First-principles data

r²SCAN+rVV10 run on MoReS4 (Pmmn, No. 59), two-dimensional structure, 2L finished: work function φ = 4.55 eV